- CuPt-ordered InGaP2 (R3m): r2SCANh computed direct band gap 1.60 eV, mass density 4.48 g/cm3, energy above the convex hull of competing phases 43 meV/atom; vs experimental value: band gap = 1.8 eV (CuPt-ordered, 298 K, approximate, spontaneously ordered sample)